{"formula": "Hf2Zr2TiN5", "sg": "I4mm", "case": "(110) surface, 9.0 Å film", "xc": "vdW-DF-cx", "electron work function [eV]": 2.1}
{"formula": "ZrNbN", "sg": "P4/nmm", "case": "(101)-oriented surface, 9.1 Å film", "xc": "DFT (PBEsol)", "electron work function [eV]": 3.9}
{"formula": "enargite-type Cu3PSe4", "case": "Te replacing Cu (Te_Cu) (site 2 of 2), 1 in 12", "xc": "r2SCAN+rVV10", "calculated energy gap between occupied and unoccupied states [eV]": 0.000}
{"formula": "Ti4CoGe3", "sg": "I4/mcm", "case": "(101)-oriented surface, 11.0 Å film", "xc": "DFT-LDA", "electronic DOS in a window of about ±0.2 eV centered on the Fermi energy [states/eV per atom]": 1.017}
{"formula": "LaRhGa3", "sg": "I4mm", "case": "neutral Rh on the Ga site (Rh_Ga) (5-fold site), 25-atom cell", "xc": "HSE06 hybrid DFT", "electronic DOS in a window of about ±0.4 eV centered on the Fermi energy [states/eV per atom]": 0.462}
{"formula": "KAg2SbSe4", "sg": "I-42m", "xc": "MS1", "remark": "doubtful: it includes the strain energy of another functional's geometry", "ΔE_f [eV atom⁻¹]": -0.4}
{"formula": "RbMnSe2", "sg": "I-4m2", "case": "(100)-oriented surface, 7.9 Å film", "xc": "DFT-LDA", "total magnetic moment per atom [μB/atom]": 1.0}
{"formula": "Y3Te2S2", "sg": "C2/m", "case": "(001)-oriented surface, 21.5 Å film", "xc": "r2SCAN meta-GGA", "average distance from each atom to its closest neighbor [Å]": 2.833, "distance between the top and bottom atomic planes of the slab [Å]": 20.25, "minimum interatomic distance [Å]": 2.676}
{"formula": "Ti3Ir2Sn3", "sg": "P-62m", "case": "Hf substituting for Ti, 1 in 9", "xc": "DFT-LDA", "electronic DOS in a window of about ±0.4 eV centered on the Fermi energy [states/eV per atom]": 0.735}
{"formula": "ordered ZrTa0.5Nb1.5N3", "sg": "Pm", "case": "O replacing N (O_N) (next to 3 Nb and 3 Zr), 1 in 12", "xc": "r2SCAN meta-GGA", "substitution energy E_sub [eV]": -1.4}
{"formula": "K2CdGeO4", "sg": "I-4", "xc": "r2SCAN meta-GGA", "cell volume per atom [Å³/atom]": 17}
{"formula": "4H-Ag", "sg": "P63/mmc", "case": "(10-11)-oriented surface, 9.0 Å film", "measured": "Ag (fcc, Fm-3m): work function = 4.3 eV", "xc": "r2SCAN meta-GGA", "remark": "doubtful", "electron work function [eV]": 4.3}